Calculations on tetragonal AlGaLi₂Se₄ [I4̄] with PET-OMAD-S (machine-learned potential) yield a lowest zone-center optical phonon frequency (negative if imaginary) of 69.25 cm⁻¹. Calculations on orthorhombic C₆H₉FO₄ [P2₁2₁2₁] (at p = 2 GPa) with rVV10 (remark: doubtful: the cell isn't fully relaxed) yield a lowest zone-center optical phonon frequency (negative if imaginary) of 49.54 cm⁻¹. Calculations on Mo4GaGeC2 [P-6m2] with MACE-MPA-0 (machine-learned potential) yield a lowest zone-center optical phonon frequency (negative if imaginary) of 59.07 cm⁻¹. With PET-OMat-S (machine-learned potential), we obtain for tetragonal Cu₂GaInPd₄ [I4/mmm] a lowest zone-center optical phonon frequency (negative if imaginary) of 29.01 cm⁻¹. With PBEsol, we obtain for orthorhombic Al₃InP₄ [Amm2] (-2% biaxial strain parallel to (100)) a lowest zone-center optical phonon frequency (negative if imaginary) of 59.70 cm⁻¹. Calculations on GaTaO4 [Cmmm] with PET-OMat-S (machine-learned potential) yield a lowest zone-center optical phonon frequency (negative if imaginary) of 76.45 cm⁻¹. Calculations on cubic Ir₇Pb [Fm3̄m] with PBEsol yield a lowest zone-center optical phonon frequency (negative if imaginary) of 70.62 cm⁻¹. Calculations on tetragonal AlO₆Pb₂Ta [P4/mmm] with LDA yield a lowest zone-center optical phonon frequency (negative if imaginary) of 60.39 cm⁻¹. Calculations on Cd3Zn2Se2Te3 [Imm2] with PET-OMat-S (machine-learned potential) yield a lowest zone-center optical phonon frequency (negative if imaginary) of 30.39 cm⁻¹. With r2SCAN+D3(BJ), we obtain for triclinic C₁₈H₁₀Cl₂ [P1̄] (at p = 4 GPa) a lowest zone-center optical phonon frequency (negative if imaginary) of 32.66 cm⁻¹. Calculations on rhombohedral Br₂INa [R3̄m] with PBEsol+D3 (remark: doubtful: it relaxed to a cell whose proportions differ from the given one's by over 8%) yield a lowest zone-center optical phonon frequency (negative if imaginary) of 61.81 cm⁻¹. Calculations on tetragonal Co₅Ti₃ [P4/mmm] with PET-OMat-S (machine-learned potential) yield a lowest zone-center optical phonon frequency (negative if imaginary) of 89.57 cm⁻¹. Calculations on Co3Bi [I4/mmm] with PET-OMat-S (machine-learned potential) yield a lowest zone-center optical phonon frequency (negative if imaginary) of 124.0 cm⁻¹. Calculations on rhombohedral Au₃PdSn₃ [R3̄] with PET-OMat-S (machine-learned potential) yield a lowest zone-center optical phonon frequency (negative if imaginary) of 25.24 cm⁻¹. Calculations on orthorhombic CuGa₂Hf [Cmcm] with PBEsol yield a lowest zone-center optical phonon frequency (negative if imaginary) of 83.20 cm⁻¹. Calculations on monoclinic KOTl [C2/m] (uniaxial [010] strain of -2.4%) with PBEsol yield a lowest zone-center optical phonon frequency (negative if imaginary) of 51.08 cm⁻¹, an average electronic part of the relative permittivity of 5.224 and a polarization-averaged long-wavelength refractive index of 2.286. Calculations on trigonal F₆FeGaRb [P312] with MACE-MPA-0 (machine-learned potential) yield a lowest zone-center optical phonon frequency (negative if imaginary) of 66.38 cm⁻¹. Calculations on YAu4Mg2 [I4/mmm] with PET-OMAD-S (machine-learned potential) yield a lowest zone-center optical phonon frequency (negative if imaginary) of 54.23 cm⁻¹. Calculations on orthorhombic SbSc₂Se [Pmmn] with PET-OMAD-S (machine-learned potential) yield a lowest zone-center optical phonon frequency (negative if imaginary) of 73.49 cm⁻¹. Calculations on cubic IrMoNb₂ [Fm3̄m] with PBEsol yield a lowest zone-center optical phonon frequency (negative if imaginary) of 143.6 cm⁻¹. With PBEsol, we obtain for monoclinic Ba₂Bi₄CaCu₄Sr [C2/m] a lowest zone-center optical phonon frequency (negative if imaginary) of 43.35 cm⁻¹. Calculations on tetragonal Au₄Cd₃Nb [P4/mmm] with PET-MAD-S 1.6 (machine-learned potential) yield a lowest zone-center optical phonon frequency (negative if imaginary) of 30.36 cm⁻¹. With PBEsol, we obtain for orthorhombic PtU [Cmcm] (+2.4% biaxial strain parallel to (001)) (remark: doubtful: a label or description may not fit the structure that was computed) a lowest zone-center optical phonon frequency (negative if imaginary) of 62.14 cm⁻¹. Calculations on orthorhombic Cr₂Ir [Cmcm] with MACE-MPA-0 (machine-learned potential) yield a lowest zone-center optical phonon frequency (negative if imaginary) of 61.48 cm⁻¹. With PBEsol, we obtain for tetragonal PtTi₈ [I4/mmm] a lowest zone-center optical phonon frequency (negative if imaginary) of -94.50 cm⁻¹. Calculations on KInPo [P21/m] with r2SCAN yield a lowest zone-center optical phonon frequency (negative if imaginary) of 31.34 cm⁻¹. With MEAM (force field), we obtain for CrFe2Ni9 [P4/mmm] a lowest zone-center optical phonon frequency (negative if imaginary) of 104.6 cm⁻¹. With MACE-MPA-0 (machine-learned potential), we obtain for tetragonal Pt₇W [I4/mmm] a lowest zone-center optical phonon frequency (negative if imaginary) of 72.76 cm⁻¹. Calculations on cubic MoNb₂Ni [Fm3̄m] with SOGGA11 yield a lowest zone-center optical phonon frequency (negative if imaginary) of 137.2 cm⁻¹. With PET-OMat-S (machine-learned potential), we obtain for tetragonal Ga₄Ni₈ScTi₂Zr [I4/mmm] a lowest zone-center optical phonon frequency (negative if imaginary) of 65.49 cm⁻¹. With MACE-MPA-0 (machine-learned potential), we obtain for monoclinic Co₂Cu₃Pt₂ [C2/m] a lowest zone-center optical phonon frequency (negative if imaginary) of 83.37 cm⁻¹. With PET-MAD-S 1.6 (machine-learned potential), we obtain for rhombohedral As₂Ga₃In₂Sb₃ [R3m] a lowest zone-center optical phonon frequency (negative if imaginary) of 29.46 cm⁻¹.